Calculated properties

## ZrRuCoGe (zirconium ruthenium cobalt germanide) (F4̄3m)
DFT-PBEsol results
remark: without LO-TO splitting
highest zone-center phonon: 223 cm⁻¹

## Ta-Ru-Ni-Ir compound Ta₂Ru₄NiIr (P4/mmm)
SevenNet-0 (machine-learned potential) results
remark: without LO-TO splitting
highest zone-center phonon: 200 cm⁻¹